Calculated properties

Calculations on an O atom (bonded to 3 In and 1 Zn; 3.13 Å from the defect) at interstitial H (charge +1; as a hydroxyl; nearest metals Ga at 2.3 Å, Zn at 2.5 Å, Ga at 2.7 Å, In at 2.7 Å and Ga at 3.0 Å) in amorphous indium gallium zinc oxide with an atomic ratio of In:Ga:Zn = 3:2:1 with DFT-r2SCAN (remark: such values missed their lab check; a learned potential made the glass) yield a ¹⁷O quadrupolar coupling constant C_Q of 2.27 MHz and a quadrupolar asymmetry of 0.68.
With HSE06 on r2SCAN geometries, we obtain for an O atom (bonded to 2 In and 1 Ga; 3.36 Å from the defect) at an O vacancy (charge 0; the missing O was bonded to 2 In and 2 Ga; nearest metals Ga at 1.6 Å, In at 2.0 Å, In at 2.2 Å, Ga at 2.2 Å and Zn at 3.5 Å) in amorphous In-Ga-Zn oxide (In:Ga:Zn = 2:3:1) (remark: such values missed their lab check; a learned potential made the glass) a ¹⁷O quadrupolar coupling constant C_Q of 4.96 MHz.
With LAK on r2SCAN geometries, we obtain for an O atom (bonded to 1 In, 1 Ga and 2 Zn; 2.52 Å from the defect) at interstitial H (charge -1; as a hydroxyl; nearest metals In at 2.3 Å, In at 2.5 Å, Zn at 2.5 Å, Zn at 2.6 Å and Zn at 2.7 Å) in amorphous indium gallium zinc oxide with an atomic ratio of In:Ga:Zn = 2:1:3 (remark: such values missed their lab check; a learned potential made the glass; metals trap two of the electrons, and in HSE06 such forms are almost never as stable as charge +1) a ¹⁷O quadrupolar coupling constant C_Q of 2.27 MHz.
Calculations on an O atom (bonded to 2 Ga and 1 Zn; 3.90 Å from the defect) at interstitial H (charge -1; as H on metal; nearest metals Zn at 1.7 Å, Zn at 1.7 Å, Zn at 2.8 Å, Zn at 3.1 Å and Ga at 3.2 Å) in a-GaZnO (Ga:Zn = 1:1) with DFT-r2SCAN (remark: such values missed their lab check; a learned potential made the glass; usually not the lowest form at this charge) yield a ¹⁷O quadrupolar coupling constant C_Q of 3.95 MHz and a quadrupolar asymmetry of 0.55.